DFT-HSE06 run on In2TiAlSb2P2 [P1] finished: maximum site-projected spin moment = 0.874 μB
r²SCAN+rVV10 run on Ti3MoCuNi [I4/mmm], +1% biaxial strain in the (110) plane finished: V/N = 14 Å3/atom
DFT-r2SCAN run on NaRa2O6Br [Fm-3m], -1.5% biaxial strain in the (001) plane, other dimensions held finished: strain energy E_s = 4.306 meV atom⁻¹, direction-averaged in-plane stress σ_ip (positive for tension) = -3.266 GPa
SevenNet-0+D3(BJ) (machine-learned potential) run on YIn5O9 [Cm] (remark: doubtful: the cell and its end members may not have kept one structure) finished: ΔE_mix vs. C2/m Y2O3 and C2/m In2O3 = 1.453 meV atom⁻¹
DFT-HSE06 run on MgSnPAs [I212121] finished: theoretical band gap = 1.7 eV
vdW-DF-cx run on CuGeAsTe [R3m] finished: density of states within about 0.2 eV of the Fermi energy = 0.288 states/eV per atom, average v_F = 4.353 10⁵ m/s
MACE-MPA-0 (machine-learned potential) run on SrRuNiO6 [P312] finished: lowest zone-center optical phonon frequency (negative if imaginary) = -105.3 1/cm
MACE-MPA-0 (machine-learned potential) run on ZnAl2SnN4 [I-4] finished: lowest zone-center optical phonon frequency (negative if imaginary) = 163.7 1/cm